Calculated properties

Task: estimate the HSE06 result for K2TiO2(O2) [Cc].
Answer: net moment 0.00 μB/atom

Q: What does HSE06 give for YVO4 (yttrium vanadate) [No. 141]?
A: The net moment is 0.00 μB/atom.